## HCOO on Rh(111) with 9.9 preadsorbed F atoms per nm², periodic surface cell of 1.01 square nanometres
rev-vdW-DF2 results
closest O(ads)–Rh(surf) contact: 2.03 Å
r(O–C) within the adsorbate: 1.27 Å
r(C–H) within the adsorbate: 1.10 Å